Calculated properties

Compound, Case, Functional, Remark, Result
"GaN (wurtzite), O content 6.25% of anion sites, compensating cation vacancies 2.08% of cation sites", "free of stress, Ga47N45O3 per cell, easiest unconstrained route found for 180° polarization switching in 48 formula units", DFT-LDA, not checked against measurements, switching barrier 112.1 meV per formula unit
reaction MoCp2Cl2* + O* → MoCpCl2* + cyclo[CH(O)CHCHCHCH]* on Mo(110), -, harmonic transition-state theory on rev-vdW-DF2, "this method missed its lab check on barriers; the barrier may be far too high, as the path may not begin at the reactant's lowest pose; only an estimate, as no saddle converged; further bonds break past the saddle", "log10 of the forward rate constant in s⁻¹ (200 °C, per site at unit coverages) 1.0; log10 of the forward rate constant in s⁻¹ (300 °C, per site at unit coverages) 3.0; log10 of the forward rate constant in s⁻¹ (400 °C, per site at unit coverages) 4.5; log10 of the backward rate constant in s⁻¹ (300 °C, per site at unit coverages) -7.3"
glassy SiO_x at x = 1.75 (Si40O70 structural model), "reaction Si-Si + HF → Si-F + H-Si of one molecule with one Si-Si bond, avg. over 3 typical bond sites", PBE0-D3(BJ) on r2SCAN+rVV10 geometries, "barely checked against measurements; the glass is a bond-switching model; probably about 0.2 eV too low, to judge by coupled cluster on molecules; many such bonds gave no path", transition-state energy (relative to the free gas and the empty glass) 1.76 eV; activation barrier (from the molecule's lowest state beside the bond) 1.98 eV
amorphous InGaZnO4, "O atom (bonded to 1 In and 2 Ga; 2.80 Å from the defect) at an O vacancy (charge 0; the missing O was bonded to 2 Ga and 1 Zn; nearest metals Ga at 1.6 Å, Ga at 1.6 Å, Zn at 2.0 Å, Zn at 3.8 Å and In at 3.8 Å)", r2SCAN meta-GGA, such values missed their lab check; a learned potential made the glass, quadrupole coupling C_Q of ¹⁷O 6.34 MHz; field-gradient asymmetry η 0.34